First-principles data

PBE predicts that Ga3AlAs4 [Pm] (remark: doubtful: it includes the strain energy of another functional's geometry) has a heat of formation of -0.35 eV atom⁻¹.